Calculated properties

TiN(001)/HfO2(010)/TiN(001) heterostructure with HfO2 in the monoclinic phase, Ti atom (bonded to 6 N at 1.90 to 2.33 Å; bonded to the added N; in the electrode's outer plane) at N on O's site (2.1 Å into the monoclinic HfO2(010) from the electrode's outer plane) in a stack
functional: DFT-r2SCAN
remark: one small model of the interface; the stack has a lower, rebuilt form; includes a wider rearrangement of the stack; atoms move off their sites
Bader partial charge q of titanium (ground state): 1.97 e

gas-phase reaction Ru(EtCp)(dmpd) + H2 → Ru(dmpd)H + EtCpH, dmpd: 2,4-dimethylpentadienyl
functional: PBE0-D3(BJ)
remark: not checked against measurements; the saddle lies below the separated products; oxidative addition wasn't searched
single-step enthalpy of the transition state relative to separated reactants at 298 K: 181.2 kJ/mol
entropy change from separated reactants to the transition state of one step (298 K, 1 bar): -114 J/(mol K)